Calculated properties

chalcopyrite cadmium silicon phosphide | r2SCAN+rVV10 | dn_avg/dP -3.41 10⁻³ per GPa | maximum stress-optic coefficient 38.98 per TPa | maximum acousto-optic figure of merit M2 for longitudinal waves 16.7 10⁻¹⁵ s³/kg | largest Brillouin scattering figure of merit n⁷p²/ρv 158.6 10⁻⁹ m² s/kg
KCO (space group I4/mmm, #139) | r2SCAN, of the electrons alone, at long wavelengths | refraction index 1.620 | optical anisotropy Δn 0.227
CsLiBaPbO4 (space group Cmc21) | DFT-r2SCAN | density 6.02 g/cm^3 | energy relative to competing phases 90 meV per atom | E_coh 4.07 eV per atom
L11 PtCu (space group R-3m, #166) | isotropic Eliashberg theory in r2SCAN | superconducting transition temperature from isotropic Eliashberg theory 0.0 K
CuTe2Cl (space group P21/c) | r2SCAN+rVV10 | exfoliation energy 21.2 meV/Å^2
Mg3Co2O6 (space group C2/m, #12) | DFT-r2SCAN | magnetic moment per atom 0.0 μB/atom
Na4Li3Mo3O12Cl (space group P-43n, #218) | DFT-r2SCAN | low-frequency dielectric constant 4
LiI·H2O (space group Pmm2, #25) | vdW-DF3-opt2 | ΔHf -1.1 eV per atom; vs measured: LiI(H2O)1 (phase not stated): formation enthalpy -141.09 kcal/mol (298 K)
Pt2In3 (space group P-3m1, #164) | DFT-r2SCAN | spectral bandwidth of optical hyperbolicity 0.00 eV | chroma in the L*a*b* color space 2 | CIE L* 80 | a* (redness/greenness) 1 | yellowness (b*) 2 | minimum plasma energy over polarizations 4.24 eV
Y3Ni (space group Cmcm, #63) | DFT-r2SCAN | spectral bandwidth of optical hyperbolicity 0.00 eV | chroma in the L*a*b* color space 2 | CIE L* 75 | a* (redness/greenness) 1 | yellowness (b*) -2 | minimum plasma energy over polarizations 1.70 eV
YMgPd (space group P-62m, #189) | DFT-r2SCAN | spectral bandwidth of optical hyperbolicity 0.00 eV | chroma in the L*a*b* color space 15 | CIE L* 82 | a* (redness/greenness) -4 | yellowness (b*) 14 | minimum plasma energy over polarizations 2.82 eV
benitoite-type BaTiGe3O9 | DFT-r2SCAN | theoretical smallest valence-to-conduction band separation at the same k-point 3.78 eV
CdPdF4 (space group I4/mcm, #140), temperature: 300 | Boltzmann equation in PET-MAD, on a structure that the potential relaxed and DFT didn't | direction-averaged lattice thermal conductivity at 300 K from the phonon BTE with a machine-learning interatomic potential 3.64 W/mK | lattice thermal conductivity (LTC) along the highest-LTC direction, MLFF-based BTE, 300 K 4.29 W/mK | lowest principal lattice thermal conductivity (LTC) at 300 K from a phonon BTE calculation with a machine learning potential (MLP) 3.31 W/mK | lattice thermal conductivity anisotropy ratio κ_max/κ_min at 300 K (BTE, machine-learned potential) 1.29 | average lattice thermal conductivity without isotope scattering at 300 K from the Boltzmann transport equation with a machine-learned interatomic potential 3.66 W/mK | mean ratio of phonon linewidth to phonon frequency at 300 K from the Boltzmann equation with MLIP force constants 4.2 %
RbBa3Bi4O12 (space group R32, #155) | DFT-r2SCAN | ΔHf -1.8 eV per atom
zirconium monoboride (space group Cmcm, #63) | DFT-r2SCAN (remark: the magnetic order is undecided) | max. atomic moment 0.09 μB | magnetisation μ0M 0.10 T | magnitude of the spin polarization at the Fermi level 33 % | energy change from FM to the most stable non-FM ordering 4 meV per magnetic atom
ScIrGe (space group Ima2) | DFT-r2SCAN | vF (rms) 4.24 10⁵ m/s
Cd3MnS4 (space group P3m1, #156) | r2SCAN+rVV10 | mean atomic volume 24 Å³/atom
Ba3Ho4O9 (space group R32, #155) | DFT-HSE06 (remark: 4f levels left out) | theoretical smallest valence-to-conduction band separation at the same k-point 4.74 eV
LaCo3O6 (space group C2/m, #12) | r2SCAN+U | mean atomic volume 12 Å³/atom
Ca2Pt2Al (space group C2/c, #15) | DFT-r2SCAN | solar-weighted absorptance of a planar surface 42 % | localised surface plasmon Q factor (−ε1/ε2) for 633 nm light 0.11 | reflectance at 633 nm 55 % | T_vis (daylight, 10 nm thick film) 31 %
NaCaCo2O4 (space group P2/m, #10) | DFT-r2SCAN | density 4.91 g/cm^3 | E_coh 4.78 eV per atom
barium azide (space group P63/m, #176) | DFT-r2SCAN | density 2.11 g/cm^3 | energy relative to competing phases 110 meV per atom | E_coh 4.58 eV per atom | density of states at the Fermi level 0.45 per eV per atom; vs measured: BaN6 (P21/m): density 3.22 g/cm³
Na2Nb3O6 (space group P-62m, #189) | DFT-r2SCAN | mean atomic volume 12 Å³/atom
demicheleite-(Br) (bismuth sulfobromide) (space group Pnma, #62) | optB86b-vdW | magnetic moment per atom 0.0 μB/atom
Cs2Sn2O3 (space group I4/mmm, #139), gap: G0W0, wavelength: 589, thickness: 500 | G0W0@r2SCAN | theoretical G0W0 band gap to which the spectrum is shifted 3.34 eV
delafossite CuRhO2 (space group R-3m, #166), temperature: 300 | DFT-PBEsol | maximum directional κ_lat at T = 300 K from the phonon BTE with PBEsol force constants 63.81 W/mK | κl,avg (300 K, isotopically pure, BTE, PBEsol) 63.96 W/mK | proportion of heat-carrying phonon scattering caused by 4-phonon interactions at 300 K (Peierls-Boltzmann equation, DFT-PBEsol) 21 % | mean free path at which the normalised cumulative κph reaches 0.5 at 300 K in PBEsol BTE calculations 75.3 nm
MgAl2Ge3 (space group I41/amd) | DFT-r2SCAN | spectral bandwidth of optical hyperbolicity 0.00 eV | chroma in the L*a*b* color space 1 | CIE L* 93 | a* (redness/greenness) 0.00 | yellowness (b*) -1 | minimum plasma energy over polarizations 8.47 eV
Li3Ir (space group Fm-3m, #225) | DFT (LDA) | ΔHf 0.1 eV per atom
Na2PtH3 (space group Immm, #71) | DFT-PBEsol | density 5.37 g/cm^3 | density of states at the Fermi level 0.10 per eV per atom
SrLa4Ti4O15 (space group P321, #150) | DFT-r2SCAN | electronic dielectric permittivity εel (r2SCAN meta-GGA) 5.57
BiThTe (space group I4/mmm, #139) | r2SCAN+rVV10 | magnetic moment per atom 0.0 μB/atom
Pt7Al (space group P4/mmm) | phonons alone in PBEsol, at 300 K | electron mean free path at 300 K 5.0 nm